Simulation summary

formula  space group  method  result
NaLiLa$_{6}$Co$_{4}$Zn$_{2}$B$_{4}$  #99  r²SCAN+rVV10  D$_{calc}$ 5.66 g/cm3; energy relative to the most stable decomposition products 33 meV per atom; cohesive energy 4.55 eV/atom; D(E$_{F}$) 0.67 per eV per atom
sodium antimony disulfide (NaSbS$_{2}$)  #166  r²SCAN+rVV10  enthalpy of formation -0.77 eV/atom
intermetallic PrPtSn(10$\bar{1}$0) surface  #189  r2SCAN meta-GGA  work function 2.93 eV
GdLuGaAlO$_{6}$  #4  HSE06 hybrid DFT  enthalpy of formation -3.09 eV/atom